Computed values

Compound & Symmetry & Case & Method & Remark & Result \\
\hline
VKCl6 & F-43m, No. 216 & neutral Cl vacancy, 32-site supercell & GGA-PBEsol & - & net μ_spin per cell 1 μ_B; maximum local spin moment 0.359 μ_B \\
Ti2BrI5 & Amm2 & Te substituting for I (site 3 of 3), 1 in 20 & HLE17 & doubtful: differences from other cells or methods may come from unequal k-meshes, smearings or other settings & net μ_spin per cell 7 μ_B; maximum local spin moment 1.044 μ_B \\
Ni2B2ClF9 & P1, No. 1 & long dopant–dopant distance & rVV10 & not the ground state & net μ_spin per cell 8 μ_B; maximum local spin moment 1.740 μ_B \\
RbAgO2 & Cmcm & P substituting for O, 1 in 16 & vdW-DF-C09 & - & net μ_spin per cell 1 μ_B; maximum local spin moment 0.677 μ_B \\
ScAlTiO5 & Cmc21 & Cl substituting for O (site 1 of 5), 1 in 30 & AM05+U & - & net μ_spin per cell 0.999 μ_B; maximum local spin moment 0.906 μ_B \\
3C-SiC & F-43m & Cu substituting for Si, 1 in 27 & r2SCAN meta-GGA & doubtful & net μ_spin per cell 0.185 μ_B; maximum local spin moment 0.038 μ_B \\
LiH2N & - & Ni atom occupying a Li lattice site in a sheet, 8.33% Ni doping & r2SCAN meta-GGA & - & net μ_spin per cell 1 μ_B; maximum local spin moment 0.964 μ_B \\
Ruddlesden-Popper barium orthostannate & - & Co atom occupying a Sn lattice site, 1/5 substitution & GGA-PBEsol & - & net μ_spin per cell 1 μ_B; maximum local spin moment 0.757 μ_B \\
Nb2SrBa3O9 & P-3m1, No. 164 & H atom occupying an O lattice site (6-fold site), 1/18 substitution & HSE06 hybrid DFT & doubtful & net μ_spin per cell 0.500 μ_B; maximum local spin moment 0.178 μ_B \\
Sb4Te3 & R-3m, No. 166 & Fe atom occupying a Sb lattice site (site 2 of 4), 1/32 substitution & LDA+U & doubtful: the moment doesn't fit the electron count, so bands are partly filled on this k-mesh & net μ_spin per cell 4.701 μ_B; maximum local spin moment 3.605 μ_B \\
mercury chromite & I41/amd, No. 141 & neutral Hg vacancy, 28-site supercell & GGA-PBEsol & - & net μ_spin per cell 0.001 μ_B; maximum local spin moment 2.250 μ_B \\
HfGeO4 & I41/a & Ru substituting for Hf, 25% Ru & WC & - & net μ_spin per cell 2 μ_B; maximum local spin moment 1.430 μ_B \\
wurtzite cadmium sulfide & - & Ni atom occupying a Cd lattice site, 1/18 substitution & r2SCAN0 & - & net μ_spin per cell 2 μ_B; maximum local spin moment 1.696 μ_B \\
CuMg2TeO6 & P1, No. 1 & neutral Mg vacancy (5-fold site), 30-site supercell & PBEsol+SOC & doubtful: the moment doesn't fit the electron count, so bands are partly filled on this k-mesh & net μ_spin per cell 2.861 μ_B; maximum local spin moment 0.769 μ_B; magnitude of the largest atomic orbital magnetic moment 0.091 μ_B \\
Ba2La2NiTe2O12 & R-3 & neutral Ba vacancy, 38-atom cell & r2SCAN meta-GGA & - & net μ_spin per cell 6 μ_B; maximum local spin moment 1.912 μ_B \\
Sc3In3TiSe8 & R-3m & Cd substituting for In, 1 in 6 & vdW-DF-C09 & doubtful: a missing or small moment may come from starting with too little spin, or none & net μ_spin per cell 0.000 μ_B; maximum local spin moment 0.000 μ_B \\
SnCdKCs & Amm2, No. 38 & neutral K vacancy, 32-site supercell & r2SCAN meta-GGA & - & net μ_spin per cell 1 μ_B; maximum local spin moment 0.083 μ_B \\
MnCa2I6 & - & S atom occupying an I lattice site in a sheet, 1/24 substitution & GGA-PBEsol & - & net μ_spin per cell 19 μ_B; maximum local spin moment 4.500 μ_B \\
CsIF6 & R-3 & S substituting for F, 1 in 18 & GGA-PBEsol & - & net μ_spin per cell 1 μ_B; maximum local spin moment 0.220 μ_B \\
YK3Cl6 & R-3, No. 148 & O atom occupying a Cl lattice site, 1/24 substitution & GGA-PBEsol & - & net μ_spin per cell 1 μ_B; maximum local spin moment 0.701 μ_B \\
Ga2In3P4As & I-4m2, No. 119 & Si atom occupying an As lattice site, 1/5 substitution & GGA-PBEsol & doubtful & net μ_spin per cell 0.500 μ_B; maximum local spin moment 0.078 μ_B \\
La2SrO4 & Fd-3m, No. 227 & P atom occupying an O lattice site, 1/16 substitution & GGA-PBEsol & - & net μ_spin per cell 1 μ_B \\
AuFr4Cl3 & Cmmm, No. 65 & neutral Fr vacancy (next to 1 Au and 5 Cl), 32-site supercell & r2SCAN+D4 & - & net μ_spin per cell 1 μ_B; maximum local spin moment 0.270 μ_B \\
TaCaNO2 & I4/mcm, No. 140 & Mo atom occupying a Ta lattice site, 1/8 substitution & r2SCAN+rVV10 & - & net μ_spin per cell 1 μ_B; maximum local spin moment 0.624 μ_B \\